First-principles data

a cubic Mn8N(111) slab in Fm-3m (film 8.2 angstroms in thickness) was studied in DFT (PBEsol) (remark: doubtful), where its mean NN distance equals 2.003 Å, its distance between the top and bottom atomic planes of the slab equals 6.228 Å and its closest atom–atom distance equals 1.857 Å.
Within r2SCAN meta-GGA, the (110) surface of CoPtZn2 in Fm-3m (6.2 Å film) is found to have a mean NN distance of 2.532 Å, a distance between the top and bottom atomic planes of the slab of 4.487 Å and a closest atom–atom distance of 2.496 Å.
Within r2SCAN meta-GGA, a tetragonal NbW(001) slab in P4/nmm (film 6.5 angstroms in thickness) is found to have a mean NN distance of 2.707 Å, a distance between the top and bottom atomic planes of the slab of 4.585 Å and a closest atom–atom distance of 2.707 Å.
A slab cut parallel to the (100) plane of Pd8Ag (t_film ≈ 8 Å, surface ∥ parent {110}_cubic, outermost Pd → Co) was studied in DFT (PBEsol), where its mean NN distance equals 2.458 Å, its z_max − z_min of the atomic positions equals 6.331 Å and its nearest-neighbour distance from a substitution site to the rest of the slab equals 2.440 Å.
Within DFT (PBEsol), a slab cut parallel to the (110) plane of NbRh2Al (t ≈ 8 Å, outermost Al atoms replaced with Sn) is found to have a mean NN distance of 2.590 Å, a z_max − z_min of the atomic positions of 7.109 Å and a nearest-neighbour distance from a substitution site to the rest of the slab of 2.679 Å.
The (10-10) surface of Mg3Y3Au2Ga in P-62m (13.1 Å film) was studied in r2SCAN meta-GGA, where its mean NN distance equals 2.863 Å, its distance between the top and bottom atomic planes of the slab equals 11.67 Å and its closest atom–atom distance equals 2.750 Å.
a tetragonal Sc4FeAl3(110) slab in P4/mmm (film 9.1 angstroms in thickness) was studied in DFT (PBEsol), where its mean NN distance equals 2.777 Å, its distance between the top and bottom atomic planes of the slab equals 7.168 Å and its closest atom–atom distance equals 2.513 Å.
Within r2SCAN meta-GGA, a hexagonal La2Ni2AsP(11-20) slab in P-6m2 (film 4.1 angstroms in thickness) is found to have a mean NN distance of 2.426 Å, a distance between the top and bottom atomic planes of the slab of 2.509 Å and a closest atom–atom distance of 2.193 Å.
Within HSE06 hybrid DFT, a trigonal PbVAsO6(11-20) slab in P312 (film 10.0 angstroms in thickness) is found to have a mean NN distance of 1.776 Å, a distance between the top and bottom atomic planes of the slab of 9.555 Å and a closest atom–atom distance of 1.610 Å.
a monoclinic Sr3Mg2Al4(010) slab in C2/m (film 7.2 angstroms in thickness) was studied in DFT (PBEsol), where its mean NN distance equals 2.885 Å, its distance between the top and bottom atomic planes of the slab equals 6.657 Å and its closest atom–atom distance equals 2.553 Å.
Within HSE06 hybrid DFT, the (010) surface of BaCF in C2/m (4.3 Å film) is found to have a mean NN distance of 2.065 Å, a distance between the top and bottom atomic planes of the slab of 2.131 Å and a closest atom–atom distance of 1.252 Å.
a half-Heusler HfRuSb(110) slab (film 13.2 angstroms in thickness) was studied in r2SCAN meta-GGA, where its mean NN distance equals 2.634 Å, its distance between the top and bottom atomic planes of the slab equals 11.17 Å and its closest atom–atom distance equals 2.520 Å.
A 2D slab of rhombohedral Sn3Se4 in R-3m (2 ML) was studied in r²SCAN+rVV10, where its mean NN distance equals 2.800 Å, its z_max − z_min of the atomic positions equals 23.36 Å and its average layer-to-layer distance equals 13.16 Å.
The (100) surface plane of orthogersdorffite (nickel arsenide sulfide) (film 11.2 angstroms in thickness) was studied in r2SCAN meta-GGA, where its mean NN distance equals 2.294 Å, its distance between the top and bottom atomic planes of the slab equals 9.904 Å and its closest atom–atom distance equals 2.273 Å.
The (110) surface of La3Cu2Zn in P4/mmm (5.1 Å film) was studied in r2SCAN meta-GGA, where its mean NN distance equals 2.856 Å, its distance between the top and bottom atomic planes of the slab equals 2.917 Å and its closest atom–atom distance equals 2.813 Å.
A 2D slab of trigonal LaGeI in P-3m1 (2 ML) was studied in r²SCAN+D3(BJ), where its mean NN distance equals 3.007 Å, its z_max − z_min of the atomic positions equals 20.02 Å and its average layer-to-layer distance equals 11.70 Å.